H4 Mg1 Ni1 Yb1 in P2_13 by r²SCAN with spin–orbit coupling (remark: The undoped crystal's own electrons and holes change the coefficient by 10 μV/K or more up to 10²⁰ per cm³ at 300 K, up to 10²¹ at 600 K and up to 10²¹ at 900 K, and the second set's often at heavier doping and lower temperature too. Those values, of which some even have their sign reversed, hang on the gap, and on giving electrons and holes the same relaxation time. r2SCAN usually makes a gap too narrow. HSE06 gives these bands a gap of 1.86 eV; The holes are so heavy that they may hop rather than move in bands, which the calculation assumes) -> S (undoped, τ ∝ 1/DOS, 300 K) -626 uV/K, S (undoped, τ ∝ 1/DOS, 600 K) -318 uV/K, S (undoped, τ ∝ 1/DOS, 900 K) -223 uV/K
P1 Pd1 Ru1 in F-43m by r²SCAN -> phonon cutoff energy 50 meV
Cl1 Lu1 Mo1 O4 in P-1, at 600 K by r²SCAN -> upper cut-off frequency enclosing 50% of the integrated spectral thermal conductivity κ(ω) 45 cm^-1, upper cut-off frequency enclosing 90% of the integrated spectral thermal conductivity κ(ω) 292 cm^-1
tetratin triphosphide in R-3m by r²SCAN -> mean force-constant self-term for Sn 75 N/m, mean force-constant self-term for P 87 N/m
weberite-type La3TaO7 in Cmcm, holes by r²SCAN with spin–orbit coupling -> Seebeck coefficient at 600 K and a carrier concentration of 1e+18 cm⁻³ 716 uV/K, Seebeck coefficient at 600 K and a carrier concentration of 1e+19 cm⁻³ 518 uV/K, Seebeck coefficient at 600 K and a carrier concentration of 1e+20 cm⁻³ 321 uV/K, Seebeck coefficient at 600 K and a carrier concentration of 1e+21 cm⁻³ 140 uV/K
Fe(IO3)3 in P63 by r²SCAN -> mean force-constant self-term for Fe 225 N/m, mean force-constant self-term for I 578 N/m, mean force-constant self-term for O 216 N/m
RbVO2(SO4)·3H2O in P2_1 by r²SCAN -> stiffness matrix element C44 12.8 GPa, stiffness matrix element C55 17.5 GPa, stiffness matrix element C66 17.7 GPa, stiffness matrix element C15 -5.3 GPa, stiffness matrix element C25 -2.3 GPa, stiffness matrix element C35 4.0 GPa
La3SnO6 in Cmc21 by r²SCAN with spin–orbit coupling (remark: The undoped crystal's own electrons and holes change the coefficient by 10 μV/K or more up to 10²⁰ per cm³ at 300 K, up to 10²⁰ at 600 K and up to 10²¹ at 900 K, and the second set's often at heavier doping and lower temperature too. Those values, of which some even have their sign reversed, hang on the gap, and on giving electrons and holes the same relaxation time. r2SCAN can close a real gap. HSE06 gives these bands no gap) -> intrinsic S_cc(300 K) 0 uV/K, intrinsic S_cc(600 K) 1 uV/K, intrinsic S_cc(900 K) 1 uV/K
Cs1 P2 S7 V1 in C2 by r²SCAN -> energy above hull (E_hull) 0.0 meV per atom, cohesive energy E_c 3.77 eV per atom, volumetric mass density 2.72 g/cm^3
orthorhombic SiS2 in Ibam, at 300 K by r²SCAN+rVV10 -> lattice thermal conductivity (k_L) 13 W m-1 K-1, lattice thermal conductivity κ_pure of isotopically pure material 13 W m-1 K-1, lattice thermal conductivity at a grain size of 100 nm 9.3 W m-1 K-1, lattice thermal diffusivity (D_lat) 9.1 mm²/s, isochoric heat capacity per unit volume 1.38 MJ/(m³ K), heat-capacity-weighted phonon–phonon linewidth in per cent of frequency 1.8
Ge2 S5 in P-1 by r²SCAN+rVV10 -> upper limit of the phonon spectrum 499 cm^-1, average phonon frequency 239 cm^-1, Θ_D from the first moment of the phonon DOS 458 K, largest phonon band gap 105 cm^-1, zero-point vibrational energy (ZPVE) 44.4 meV per atom, constant-volume specific heat capacity at 298 K 0.499 J/(g K)
Al1 In1 S3 in Cmc2_1, at 300 K by r²SCAN+rVV10 -> median mean free path of heat-carrying phonons 89 nm, median v_g of heat-carrying phonons 2.6 km s⁻¹, median lifetime of the phonons responsible for heat conduction 30 ps
Ir1 S1 Si1 in P2_1/c by r²SCAN -> average LO phonon energy 49 meV
Co1 In1 Mn2 in Imm2 by PBEsol -> plasma frequency per spin channel 1.2 eV, Fermi-level DOS for each spin direction 0.24 per eV per atom, electron-phonon coupling strength for carriers of either spin 0.26, spin-resolved λ_tr (either spin channel) 0.26
ZnFeSi2O6 in C2/c by r²SCAN+U -> root mean square displacement (RMSD) of Zn along the crystallographic a axis at 298 K 0.094 Å, Zn rms displacement from equilibrium along b, ⟨u_b²⟩^(1/2), at 298 K 0.092 Å, Zn c-axis RMS displacement at 298 K 0.079 Å, root mean square displacement (RMSD) of Fe along the crystallographic a axis at 298 K 0.087 Å, Fe rms displacement from equilibrium along b, ⟨u_b²⟩^(1/2), at 298 K 0.086 Å, Fe c-axis RMS displacement at 298 K 0.070 Å
orthorhombic silver indium sulfide by r²SCAN -> temperature derivative of the valence band maximum energy at room temperature without thermal expansion 0.04 meV/K, ZPR_v at fixed lattice constants 40 meV, phonon-induced shift of the valence band top at room temperature in a fixed cell 38 meV
Mn1 O8 Pt3 in R-3m, at 300 K by r²SCAN+rVV10 -> upper cut-off frequency enclosing 50% of the integrated spectral thermal conductivity κ(ω) 85 cm^-1, upper cut-off frequency enclosing 90% of the integrated spectral thermal conductivity κ(ω) 176 cm^-1
rhodium vanadate in I4_1md by r²SCAN -> nonpolar reference energy per atom above the polar state 380 meV per atom
ordered Hf0.25Zr0.75O2 in P-1 by r²SCAN -> one-dimensional r.m.s. amplitude of vibration of hafnium atoms at 298 K 0.053 Å, one-dimensional r.m.s. amplitude of vibration of zirconium atoms at 298 K 0.054 Å, one-dimensional r.m.s. amplitude of vibration of oxygen atoms at 298 K 0.072 Å
As2 Sr2 Zn1 in Cmc2_1, holes by HSE06 with spin–orbit coupling -> Seebeck coefficient at 600 K and a carrier concentration of 1e+18 cm⁻³ 524 uV/K, Seebeck coefficient at 600 K and a carrier concentration of 1e+19 cm⁻³ 330 uV/K, Seebeck coefficient at 600 K and a carrier concentration of 1e+20 cm⁻³ 167 uV/K, Seebeck coefficient at 600 K and a carrier concentration of 1e+21 cm⁻³ 64 uV/K
Ge1 Se1 Te3 Zr1 in Cmc2_1, holes by r²SCAN with spin–orbit coupling (remark: The undoped crystal's own electrons and holes change the coefficient by 10 μV/K or more up to 10¹⁸ per cm³ at 600 K and up to 10¹⁹ at 900 K, and the second set's often at heavier doping and lower temperature too. Those values hang on the gap, and on giving electrons and holes the same relaxation time. r2SCAN usually makes a gap too narrow. HSE06 gives these bands a gap of 0.84 eV) -> Seebeck coefficient at room temperature and a carrier concentration of 1e+18 cm⁻³ 417 uV/K, Seebeck coefficient at room temperature and a carrier concentration of 1e+19 cm⁻³ 227 uV/K, Seebeck coefficient at room temperature and a carrier concentration of 1e+20 cm⁻³ 89 uV/K, Seebeck coefficient at room temperature and a carrier concentration of 1e+21 cm⁻³ 32 uV/K
Er1 S2 Tl1 in R-3m by r²SCAN with spin–orbit coupling -> intrinsic carrier concentration at 900 K 6.8e+15 cm^-3
ordered ZrSe0.5S1.5 in C2/m, at 300 K by r²SCAN+rVV10 -> κ-weighted median phonon group velocity for transport along the most conductive direction 3.2 km s⁻¹, κ-weighted median phonon lifetime for transport along the most conductive direction 22 ps
F6 Ga1 Ti1 in P-1 by r²SCAN+U (remark: without LO-TO splitting) -> highest phonon wavenumber at q = 0 (without LO–TO splitting) 648 cm^-1
Ga2 S3 Se1 Zn1 in P1, n-type carriers by HSE06 with spin–orbit coupling -> Seebeck coefficient at 900 K and a carrier concentration of 1e+18 cm⁻³ -455 uV/K, Seebeck coefficient at 900 K and a carrier concentration of 1e+19 cm⁻³ -262 uV/K, Seebeck coefficient at 900 K and a carrier concentration of 1e+20 cm⁻³ -114 uV/K
Cs2PdI6 in Fm-3m, holes by r²SCAN with spin–orbit coupling (remark: The undoped crystal's own electrons and holes change the coefficient by 10 μV/K or more up to 10²⁰ per cm³ at 300 K, up to 10²⁰ at 600 K and up to 10²¹ at 900 K, and the second set's often at heavier doping and lower temperature too. Those values, of which some even have their sign reversed, hang on the gap, and on giving electrons and holes the same relaxation time. r2SCAN usually makes a gap too narrow. HSE06 gives these bands a gap of 0.40 eV) -> Seebeck coefficient at 600 K and a carrier concentration of 1e+18 cm⁻³ -68 uV/K, Seebeck coefficient at 600 K and a carrier concentration of 1e+19 cm⁻³ -60 uV/K, Seebeck coefficient at 600 K and a carrier concentration of 1e+20 cm⁻³ 35 uV/K, Seebeck coefficient at 600 K and a carrier concentration of 1e+21 cm⁻³ 149 uV/K
Cs1 La1 Te3 Zn1 in Cmcm by r²SCAN with spin–orbit coupling -> 900 K conductivity-to-relaxation-time ratio (undoped) 0.00011 ×10¹⁸ per Ω m s
Mo1 N2 Na4 O2 in P-1 by r²SCAN -> ε_s 6.8
F6 O2 Sb1 V1 in P-1, holes by r²SCAN with spin–orbit coupling (remark: The holes are so heavy that they may hop rather than move in bands, which the calculation assumes) -> peak τ-scaled power factor σS²/τ at room temperature 4.5 ×10¹⁰ W/(m K² s), peak τ-scaled power factor σS²/τ at 600 K 2.9 ×10¹⁰ W/(m K² s), peak τ-scaled power factor σS²/τ at 900 K 3.0 ×10¹⁰ W/(m K² s)
Pb1 Se3 in P2_1/m by r²SCAN and r²SCAN+rVV10 -> highest longitudinal-optic (LO) polar mode frequency 351 cm^-1
MoO3-II in P21/m, at 300 K by r²SCAN+rVV10 -> median velocity of phonons carrying heat along the worst-conducting direction 1.9 km s⁻¹, median phonon scattering time for heat-carrying modes in the direction of poorest heat conduction 16 ps
Ba1 Fe5 O15 Sr4 in P4/mmm, at 300 K by r²SCAN+U (remark: metallic, and in good metals electrons carry most of the heat; the lattice part leaves out scattering by electrons, so may be too high) -> lattice thermal conductivity (k_L) 5.2 W m-1 K-1, lattice thermal conductivity κ_pure of isotopically pure material 5.2 W m-1 K-1, lattice thermal conductivity at a grain size of 100 nm 4.4 W m-1 K-1, lattice thermal diffusivity (D_lat) 1.7 mm²/s, isochoric heat capacity per unit volume 3.02 MJ/(m³ K), heat-capacity-weighted phonon–phonon linewidth in per cent of frequency 4.5